Calculated properties

According to HSE, CaSrO4 [I422] (on the lattice of BaSrO4) has a calculated band gap of 4.20 eV.

At the GGA-PBEsol level, Pb$_3$SnRu$_2$O$_9$ [P4/mmm, No. 123] shows a volume of 12.7 Å³/atom.

According to r²SCAN, B2 IrAl [Pm-3m, No. 221] (pressurized to 4 GPa) (remark: doubtful) has a density of states within about 0.2 eV of the Fermi level of 0.198 states/eV per atom.

At the rVV10 level, Sn4C9Si3 [P3m1] (+0.8% biaxial strain in the (0001) plane) shows a density of states within about 0.4 eV of the Fermi level of 0.158 states/eV per atom, an energy relative to the unstrained cell of 1.736 meV/atom and a mean in-plane stress, positive in tension of 2.532 GPa.

According to PBE+D3, Ga$_2$SSe$_2$ [P3m1, No. 156] (pressurized to 3 GPa) has a volume of 20.1 Å³/atom.

According to HSE06@PBE, SnGe$_4$SiN$_8$ [C2/m, No. 12] (ε$_{biax}$ = +1.2% in the (010) plane) has a calculated smallest direct gap of 2.074 eV.

At the PET-OMAD-S (machine-learned potential) level, AuCu [Pm-3m] shows an energy of formation of -0.04 eV/atom. When AuCu (AuCu I, P4/mmm) is measured, the formation enthalpy is -17.9 kJ/mol (298 K).

At the GGA-PBEsol level, LiMnS$_2$ [C2/m, No. 12] (remark: not the ground state) shows a mean distance from the Mn site to its 6 nearest neighbours of 2.344 Å.

According to GGA-PBEsol, ferroelectric LiTaO$_3$ has a calculated band gap of 3.70 eV. Experiment gives it a band gap of 4.7 eV.

At the GGA-PBEsol level, WC [P6$_3$mc, No. 186] shows an elastic constant C13 of 234.7 GPa, an elastic constant C33 of 601.0 GPa, an elastic constant C44 of 33.05 GPa, a Poisson's ratio (Hill average) of 0.397, a longitudinal speed of sound in a polycrystal of 5.274 km/s and a transverse speed of sound in a polycrystal of 2.184 km/s. In the lab, WC (P-6m2) shows a Poisson's ratio of 0.21 (ceramic, typical value), a longitudinal speed of sound of 6.89 km/s (ultrasonic) and a transverse speed of sound of 4.18 km/s (ultrasonic).

According to r²SCAN, Ba$_3$MgNb$_2$O$_9$ [P-3m1, No. 164] (pressurized to 10 GPa) has a change in volume of -5.870 %.

According to GGA-PBEsol, InGaP$_2$ [P3m1, No. 156] (remark: doubtful: it includes the strain energy of another functional's geometry) has an energy of formation of -0.27 eV/atom.

According to LDA+U, CeZnCuO$_4$ [I4mm, No. 107] has a calculated band gap of 0.00 eV.

According to GGA-PBE, Cd$_6$SSe$_5$ [C2/m, No. 12] has a volume of 23.2 Å³/atom.

At the HSE06@PBE level, HfPtS$_4$ [P2/m, No. 10] shows a calculated band gap of 1.30 eV.

According to revTPSS, BaAl$_2$HfO$_6$ [P4/mmm, No. 123] (pressurized to 7.5 GPa) has a volume of 10.1 Å³/atom.